Calculated properties

| Crystal | System | Method | Remark | E_a (from the adsorbed state) [eV] |
|---|---|---|---|---|
| slab of Si(111) in which every first-layer atom is bonded to one OH | etch step (*Si)3Si(OH) + HBr(g) → (*Si)3SiBr + H2O(g) (HBr replacing OH), 1.15 nm² cell | rev-vdW-DF2//r²SCAN+rVV10 | r2SCAN+rVV10 missed its lab check on barriers; a higher saddle may lie on the way; the saddle covers only a later part of the step | 0.48 |